{"compound": "Cu2Hf", "space_group": "I4/mmm", "system": "non-spin-polarized", "method": "r2SCAN", "density [g/cm³]": 11.40, "cohesive energy [eV/atom]": 4.84, "states at Fermi level [per eV per atom]": 0.468}
{"compound": "ZrAgO3", "space_group": "I4/mmm", "method": "r2SCAN", "density [g/cm³]": 6.71, "energy above competing phases [meV/atom]": 299, "cohesive energy [eV/atom]": 5.43, "states at Fermi level [per eV per atom]": 0.31}
{"compound": "MoAuN", "space_group": "P-3m1", "method": "r2SCAN", "density [g/cm³]": 12.55, "energy above competing phases [meV/atom]": 383, "cohesive energy [eV/atom]": 4.59, "states at Fermi level [per eV per atom]": 0.67}
{"compound": "ZrO4C", "space_group": "Pbcm", "method": "r²SCAN+rVV10", "net moment [μB/atom]": 0.00}
{"compound": "VThO4", "space_group": "I41/amd", "method": "r²SCANh", "theoretical band gap [eV]": 1.70}
{"compound": "ZnMgS2", "space_group": "I-42d", "method": "r²SCANh", "net moment [μB/atom]": 0.00}
{"compound": "YMg3AsP2", "space_group": "P63/mmc", "method": "r²SCAN+rVV10", "energy of formation [eV/atom]": -0.87}
{"compound": "CaZnHf2N4", "space_group": "R3m", "method": "r2SCAN", "theoretical band gap [eV]": 1.30}
{"compound": "Fe2Al2Si3", "space_group": "Fmm2", "method": "r2SCAN", "remark": "the magnetic order is undecided", "largest atomic moment [μB]": 0.94, "magnetisation [T]": 0.00, "size of the spin polarisation at Fermi level [%]": 0.00, "lead of parallel spins over the best other order [meV per magnetic atom]": -211}
{"compound": "strontianite (SrCO3)", "space_group": "Pnma", "system": "(100) facet", "method": "r2SCAN", "surface energy [J/m2]": 0.59}
{"compound": "Cu2Se3", "space_group": "P63/mmc", "method": "r²SCAN+rVV10", "density [g/cm³]": 6.70, "energy above competing phases [meV/atom]": 146, "cohesive energy [eV/atom]": 3.29, "states at Fermi level [per eV per atom]": 0.64}
{"compound": "WNbO5", "space_group": "P2/m", "method": "r²SCAN+U", "net moment [μB/atom]": 0.00}